HSE12s gives Heusler Co2MnGa (space group Fm-3m) (remark: doubtful) a lowest optical phonon at the zone centre (negative if imaginary) of 166.3 cm⁻¹. GGA-PBEsol predicts that Pb3MgSe4 (space group P4/mmm) has a lowest optical phonon at the zone centre (negative if imaginary) of -71.43 cm⁻¹.